Computed values

When GeSb (space group F-43m) is calculated with DFT (LDA) (remark: doubtful), the E − E_rocksalt is 254.0 meV per atom. When YN (space group P-6m2) is calculated with DFT (LDA) (remark: doubtful: it includes the strain energy of another functional's geometry), the E − E_rocksalt is 473.3 meV per atom. We ran MACE-MPA-0 (machine-learned potential) on zinc blende SrO and found that its E − E_rocksalt is 138.9 meV per atom. When GeTe (space group P6_3/mmc) is calculated with PET-OMat-S (machine-learned potential) (remark: doubtful: it includes the strain energy of another functional's geometry), the E − E_rocksalt is 39.87 meV per atom. We ran TPSS on zinc blende LiBr (remark: doubtful: it includes the strain energy of another functional's geometry) and found that its E − E_rocksalt is 0.35 meV per atom. When LuSe (space group F-43m) is calculated with PET-OMAD-S (machine-learned potential), the E − E_rocksalt is 310.8 meV per atom. When YSb (space group F-43m) is calculated with LAK, the E − E_rocksalt is 436.4 meV per atom. When GeS (space group F-43m) is calculated with MACE-MPA-0 (machine-learned potential) (remark: doubtful: it includes the strain energy of another functional's geometry), the E − E_rocksalt is 254.7 meV per atom. We ran MACE-MPA-0 (machine-learned potential) on wüstite (FeO) (initial structure: R-3m) and found that its E − E_rocksalt is 0.00 meV per atom. When AgCl (space group P6_3mc) is calculated with DFT-PBEsol, the E − E_rocksalt is 50.63 meV per atom. We ran DFT-r2SCAN on ScN (space group P6_3/mmc) (relaxed from the NiAs structure type) (remark: doubtful: it includes the strain energy of another functional's geometry) and found that its E − E_rocksalt is 348.7 meV per atom. When wurtzite LiCl is calculated with DFT-PBEsol (remark: doubtful: it includes the strain energy of another functional's geometry), the E − E_rocksalt is 14.27 meV per atom. We ran GFN1-xTB (tight binding) on PbSe (space group Pm-3m) and found that its E − E_rocksalt is 227.9 meV per atom. When NaCl (space group P6_3/mmc) (initial structure: P-62m) is calculated with DFT-PBE, the E − E_rocksalt is 58.76 meV per atom. We ran SevenNet-0 (machine-learned potential) on ErAs (space group F-43m) and found that its E − E_rocksalt is 458.6 meV per atom. We ran MEAM (force field) on zinc blende TiN and found that its E − E_rocksalt is 1752 meV per atom. We ran DFT (LDA) on HfC (space group P6_3/mmc) (initial structure: wurtzite) (remark: doubtful: it includes the strain energy of another functional's geometry) and found that its E − E_rocksalt is 338.1 meV per atom. We ran DFT-PBE on hexagonal CdTe (space group P6_3mc) and found that its E − E_rocksalt is -117.8 meV per atom. When zinc blende TaC is calculated with DFT-PBE (remark: doubtful: it includes the strain energy of another functional's geometry), the E − E_rocksalt is 516.0 meV per atom. We ran PBE+D4 on CsCl (space group P6_3/mmc) (remark: doubtful: it includes the strain energy of another functional's geometry) and found that its E − E_rocksalt is 60.31 meV per atom. When wurtzite MgS (space group P6_3mc) (initial structure: wurtzite) is calculated with rVV10 (remark: doubtful: it includes the strain energy of another functional's geometry), the E − E_rocksalt is -5.66 meV per atom. When zinc blende MgO is calculated with DFT-r2SCAN, the E − E_rocksalt is 150.6 meV per atom. When BaS (space group P6_3/mmc) (initial structure: wurtzite) is calculated with PET-MAD-S 1.6+D3(BJ) (machine-learned potential), the E − E_rocksalt is 167.6 meV per atom. When LuTe (space group P-6m2) is calculated with PET-OMat-S (machine-learned potential), the E − E_rocksalt is -32.43 meV per atom.